{"compound": "metathesis reaction RhCl3 + In(CH3)3 → Rh(CH3)Cl2 + In(CH3)2Cl in the gas phase", "method": "collision theory for hard spheres 5 Å across", "remark": "not checked against measurements; no saddle was found, and the real rate may be far lower; needs a change of spin, so may be far slower; the pair may be trapped as a complex", "log10 of an upper bound on the rate constant in cm³ molecule⁻¹ s⁻¹ (100 °C, triplet path, high-pressure limit)": -9.6, "log10 of an upper bound on the rate constant in cm³ molecule⁻¹ s⁻¹ (200 °C, triplet path, high-pressure limit)": -9.6, "log10 of an upper bound on the rate constant in cm³ molecule⁻¹ s⁻¹ (300 °C, triplet path, high-pressure limit)": -9.5, "log10 of an upper bound on the rate constant in cm³ molecule⁻¹ s⁻¹ (400 °C, triplet path, high-pressure limit)": -9.5}